First-principles data

r2SCAN+rVV10 predicts that La2O2Se(0001) [P-3m1] covered by AgInSe2(110) [I-42d] has a work of separation W_sep of 0.615 J m⁻², a minimum atom–atom distance between film and substrate of 2.07 Å and a potential step due to the interface dipole of 1.31 eV.
r2SCAN+rVV10 predicts that CuCrO2(11-20) [R-3m] covered by SiS2(110) [Ibam] has a work of separation W_sep of 0.472 J m⁻², a minimum atom–atom distance between film and substrate of 2.46 Å and a potential step due to the interface dipole of -0.568 eV.